NiCp(NO) adsorbed on Ni/Si-terminated NiSi(111) precovered with 1.9 (Cp) per nm² (1.54 nm² cell) was studied in rev-vdW-DF2, where its internal Ni-N bond length of the adsorbate equals 2.06 Å and its internal N-O bond length of the adsorbate equals 1.48 Å.